First-principles data

| Compound | System | Functional | Remark | q_stable at E_F = E_VBM of orthorhombic HfO2 [e] | Stable charge state with the Fermi level at the CBM of orthorhombic HfO2 [e] |
|---|---|---|---|---|---|
| O vacancy with 2 F atoms added near the interface between orthorhombic HfO2(100) and amorphous SiO2 | 0.7 Å beyond interface 1, inside orthorhombic HfO2 | HSE | one site in one model; shallow levels aren't counted; includes a wider rearrangement of the stack | 2 | -2 |
| V_O near the interface of orthorhombic HfO2 with its (100) face on amorphous Al2O3 | 5.8 Å from interface 2 on the orthorhombic HfO2 side, site coordinated by 3 Hf | HISS | one site in one model; shallow levels aren't counted | 2 | -2 |